DFT results

Task: estimate the SCAN result for ordered Mo$_{0.5}$W$_{0.5}$Si$_{2}$ (Cmmm) (remark: doubtful: it includes the strain energy of another functional's geometry).
Answer: excess enthalpy over a mechanical mixture of I4/mmm WSi$_{2}$ and I4/mmm MoSi$_{2}$ -2.265 meV/atom